DFT results

Pt2Ru3 (C2/m)
functional: r2SCAN meta-GGA
electrons per atom (filled shells, Ru 4d): 7.2
band centre from the Fermi level (filled shells, Ru 4d): -3.05 eV
electrons per atom (filled shells, Pt 5d): 8.8
band centre from the Fermi level (filled shells, Pt 5d): -4.28 eV

BaO11Ta4 (P6322)
functional: r2SCAN meta-GGA
electrons per atom (filled shells, Ba 5p): 5.9
band centre from the valence band top (filled shells, Ba 5p): -9.29 eV
electrons per atom (filled shells, Ta 5d): 2.3
band centre from the valence band top (filled shells, Ta 5d): -3.48 eV
electrons per atom (filled shells, O 2p): 4.9
band centre from the valence band top (filled shells, O 2p): -2.15 eV

C16H16BeN2O3 (P-1)
functional: r2SCAN+rVV10
electrons per atom (filled shells, N 2p): 3.4
band centre from the valence band top (filled shells, N 2p): -4.67 eV
electrons per atom (filled shells, H 1s): 0.7
band centre from the valence band top (filled shells, H 1s): -5.92 eV
electrons per atom (filled shells, C 2p): 2.8
band centre from the valence band top (filled shells, C 2p): -5.09 eV

AuInScY (F-43m)
functional: r2SCAN meta-GGA
electrons per atom (filled shells, In 5s): 1.3
band centre from the Fermi level (filled shells, In 5s): -5.96 eV
electrons per atom (filled shells, In 5p): 2.8
band centre from the Fermi level (filled shells, In 5p): -2.13 eV

Co2Ge4Ho3 (C2/m)
functional: r2SCAN meta-GGA
electrons per atom (filled shells, Ho 5d): 2.2
band centre from the Fermi level (filled shells, Ho 5d): -2.73 eV
electrons per atom (filled shells, Co 3d): 7.9
band centre from the Fermi level (filled shells, Co 3d): -2.09 eV
electrons per atom (filled shells, Ge 4s): 1.4
band centre from the Fermi level (filled shells, Ge 4s): -9.02 eV

CsHg2 (Imma)
functional: r2SCAN meta-GGA
electrons per atom (filled shells, Cs 5p): 6.0
band centre from the Fermi level (filled shells, Cs 5p): -10.39 eV
electrons per atom (filled shells, Hg 5d): 10
band centre from the Fermi level (filled shells, Hg 5d): -7.54 eV

ordered PbSe0.2S0.8 (I4/mmm)
functional: r2SCAN+rVV10
electrons per atom (filled shells, Pb 6s): 1.9
band centre from the valence band top (filled shells, Pb 6s): -7.53 eV
electrons per atom (filled shells, Pb 6p): 1.5
electrons per atom (filled shells, Se 4p): 4.6
band centre from the valence band top (filled shells, Se 4p): -2.69 eV
electrons per atom (filled shells, S 3p): 4.7

C3Gd2O9 (I213)
functional: r2SCAN meta-GGA
electrons per atom (filled shells, Gd 5d): 1.1
band centre from the valence band top (filled shells, Gd 5d): -3.04 eV
electrons per atom (filled shells, Gd 4f): 7.1
band centre from the valence band top (filled shells, Gd 4f): -2.27 eV
electrons per atom (filled shells, C 2p): 1.4
band centre from the valence band top (filled shells, C 2p): -5.29 eV

Cr2TiW (Fm-3m)
functional: r2SCAN meta-GGA
electrons per atom (filled shells, Ti 3d): 2.9
band centre from the Fermi level (filled shells, Ti 3d): -1.80 eV
electrons per atom (filled shells, W 5d): 5.0
band centre from the Fermi level (filled shells, W 5d): -2.48 eV
electrons per atom (filled shells, Cr 3d): 5.2
band centre from the Fermi level (filled shells, Cr 3d): -1.75 eV

Na3PO3Se (R3c)
functional: r2SCAN meta-GGA
electrons per atom (filled shells, P 3p): 1.5
band centre from the valence band top (filled shells, P 3p): -5.60 eV
electrons per atom (filled shells, O 2p): 5.1
band centre from the valence band top (filled shells, O 2p): -3.06 eV
electrons per atom (filled shells, Se 4p): 4.9
band centre from the valence band top (filled shells, Se 4p): -0.70 eV

MnTa3Te8 (R3m)
functional: r2SCAN+rVV10
electrons per atom (filled shells, Mn 3d): 5.6
band centre from the Fermi level (filled shells, Mn 3d): -2.87 eV
electrons per atom (filled shells, Ta 5d): 4.0
band centre from the Fermi level (filled shells, Ta 5d): -2.41 eV
electrons per atom (filled shells, Te 5s): 1.8
band centre from the Fermi level (filled shells, Te 5s): -11.30 eV

Al5MgSc6 (Cmmm)
functional: r2SCAN meta-GGA
electrons per atom (filled shells, Sc 3d): 2.0
band centre from the Fermi level (filled shells, Sc 3d): -1.64 eV
electrons per atom (filled shells, Al 3p): 2.5
band centre from the Fermi level (filled shells, Al 3p): -2.46 eV

BiPaSe4 (P2/m)
functional: r2SCAN+rVV10
electrons per atom (filled shells, Se 4p): 4.3
band centre from the valence band top (filled shells, Se 4p): -1.71 eV

SrHf(AsO4)2 (P-3)
functional: r2SCAN meta-GGA
electrons per atom (filled shells, Hf 5d): 1.7
band centre from the valence band top (filled shells, Hf 5d): -3.88 eV
electrons per atom (filled shells, As 4s): 0.5
band centre from the valence band top (filled shells, As 4s): -8.46 eV
electrons per atom (filled shells, As 4p): 1.1
band centre from the valence band top (filled shells, As 4p): -4.69 eV

CK2O7PV (P21/m)
functional: r2SCAN+U
electrons per atom (filled shells, K 3p): 6.0
band centre from the valence band top (filled shells, K 3p): -12.84 eV
electrons per atom (filled shells, V 3d): 3.1
band centre from the valence band top (filled shells, V 3d): -2.12 eV
electrons per atom (filled shells, C 2p): 1.4
band centre from the valence band top (filled shells, C 2p): -6.97 eV

As3PTe4Y8 (R-3m)
functional: r2SCAN+rVV10
electrons per atom (filled shells, Y 4d): 2.1
electrons per atom (filled shells, As 4s): 1.5
band centre from the Fermi level (filled shells, As 4s): -11.41 eV
electrons per atom (filled shells, As 4p): 3.9
band centre from the Fermi level (filled shells, As 4p): -3.31 eV
electrons per atom (filled shells, P 3p): 4.0